We ran harmonic transition-state theory on r²SCAN+rVV10//rev-vdW-DF2 on ligand dissociation NiO(acac)* → acac* + NiO* on the (111) facet of Ni (acac: acetylacetonate) (remark: the same calculation in rev-vdW-DF2 missed its lab check on barriers; the saddle has no imaginary mode on a rigid slab; DFT didn't follow the whole path) and found that its log10 of the rate constant of the forward reaction in s⁻¹ at 200 °C is 4.9, its log10 of the rate constant of the forward reaction in s⁻¹ at 300 °C is 6.2, its log10 of the rate constant of the forward reaction in s⁻¹ at 400 °C is 7.1 and its log10(k_rev/s⁻¹) at 300 °C, per site at unit coverages is 11.3.
When SiHCl* dissociation to SiCl* + H* over Si-terminated HfSi(210) (lattice constants b < c < a) is calculated with harmonic transition-state theory on r²SCAN+rVV10//rev-vdW-DF2 (remark: the same calculation in rev-vdW-DF2 missed its lab check on barriers), the log10 of the rate constant of the forward reaction in s⁻¹ at 200 °C is 7.6, the log10 of the rate constant of the forward reaction in s⁻¹ at 300 °C is 8.6, the log10 of the rate constant of the forward reaction in s⁻¹ at 400 °C is 9.3 and the log10(k_rev/s⁻¹) at 300 °C, per site at unit coverages is 11.0.
When the reaction IrO* → Ir* + O* on Ir(111) precovered with 7.8 O per nm² (1.03 nm² cell) is calculated with harmonic transition-state theory on RPBE//rev-vdW-DF2 (remark: may be too fast, as any rise to the separated fragments isn't counted), the log10 of the rate constant of the forward reaction in s⁻¹ at 200 °C is -16.6, the log10 of the rate constant of the forward reaction in s⁻¹ at 300 °C is -11.6 and the log10 of the rate constant of the forward reaction in s⁻¹ at 400 °C is -8.0.
We ran harmonic transition-state theory on r²SCAN+rVV10//rev-vdW-DF2 on SiH2Cl* → SiH2* + Cl* on the Si-terminated tetragonal WSi2(112) surface (remark: the same calculation in rev-vdW-DF2 missed its lab check on barriers) and found that its log10 of the rate constant of the forward reaction in s⁻¹ at 200 °C is 6.1, its log10 of the rate constant of the forward reaction in s⁻¹ at 300 °C is 7.1, its log10 of the rate constant of the forward reaction in s⁻¹ at 400 °C is 7.9 and its log10(k_rev/s⁻¹) at 300 °C, per site at unit coverages is 1.9.
We ran harmonic transition-state theory on r²SCAN+rVV10//rev-vdW-DF2 on the reaction CHOH* → COH* + H* on Si-terminated PtSi(011) (axes b < a < c) (remark: the same calculation in rev-vdW-DF2 missed its lab check on barriers) and found that its log10 of the rate constant of the forward reaction in s⁻¹ at 200 °C is -2.6, its log10 of the rate constant of the forward reaction in s⁻¹ at 300 °C is 0.1 and its log10 of the rate constant of the forward reaction in s⁻¹ at 400 °C is 2.0.
We ran harmonic transition-state theory on RPBE//rev-vdW-DF2 on the reaction Mo((CH3)3CN)2(HN(CH3)2)(N(CH3)2)(NH)* → Mo((CH3)3CN)2(N(CH3)2)(NH)* + HN(CH3)2* on Mo/N-terminated β-Mo2N(001) and found that its log10 of the rate constant of the forward reaction in s⁻¹ at 200 °C is 13.0, its log10 of the rate constant of the forward reaction in s⁻¹ at 300 °C is 13.1 and its log10 of the rate constant of the forward reaction in s⁻¹ at 400 °C is 13.1.
When the reaction SiCl2N(C(CH3)(NCH3))(CH3)* → SiClN(C(CH3)(NCH3))(CH3)* + Cl* on Co/Si-terminated CoSi(100) is calculated with harmonic transition-state theory on optB88-vdW//rev-vdW-DF2 (remark: the same calculation in rev-vdW-DF2 missed its lab check on barriers), the log10 of the rate constant of the forward reaction in s⁻¹ at 200 °C is 5.7, the log10 of the rate constant of the forward reaction in s⁻¹ at 300 °C is 7.1, the log10 of the rate constant of the forward reaction in s⁻¹ at 400 °C is 8.0 and the log10(k_rev/s⁻¹) at 300 °C, per site at unit coverages is 11.4.
We ran harmonic transition-state theory on optB88-vdW//rev-vdW-DF2 on the elementary step CN_ads → C_ads + N_ads at the Si-terminated CoSi2(111) surface (remark: the same calculation in rev-vdW-DF2 missed its lab check on barriers; a much lower path may exist) and found that its log10 of the rate constant of the forward reaction in s⁻¹ at 200 °C is -11.9, its log10 of the rate constant of the forward reaction in s⁻¹ at 300 °C is -7.6 and its log10 of the rate constant of the forward reaction in s⁻¹ at 400 °C is -4.6.